Computed values

When a TlInTe<sub>2</sub> (110) [I4/mcm]/BeO (10-10) [P6<sub>3</sub>mc] heterostructure is calculated with r²SCAN+rVV10 with HSE06 band edges, the valence offset (film less substrate) is 3.98 eV and the conduction offset (film less substrate) is -4.70 eV.